First-principles data

Ga-site-doped GaN (P63mc, [Ti]/([Ti]+[Ga]) = 2.78%, N_Ti = 1.2×10²¹ cm⁻³), periodic array of neutral dopants, at the undoped r2SCAN lattice, site symmetry m, no spin-orbit coupling
functional: LAK on r²SCAN geometries
remark: not checked against measurements; another form is close in energy, and other methods may prefer it; dopant states pin the Fermi level, so the carrier count is an estimate
mean energy of the third-lowest majority-spin Ti d level in the conduction band above the valence band edge: 4.72 eV
bottom of the third-lowest majority-spin Ti d level in the conduction band (above the valence band edge): 4.21 eV
top of the third-lowest majority-spin Ti d level in the conduction band (above the valence band edge): 5.20 eV
occupancy of the third-lowest spin-majority Ti-derived d level within the CB: 0.0 %
share on Ti of the third-lowest majority-spin Ti d level in the conduction band: 52 %